Task: estimate the r²SCAN result for the Ni_Cu-O_i pair in cubic copper (#225) (supercell, N_sites = 108) (remark: not checked against measurements).
Answer: binding energy (most stable structure identified, positive for attraction and negative for repulsion) 0.088 eV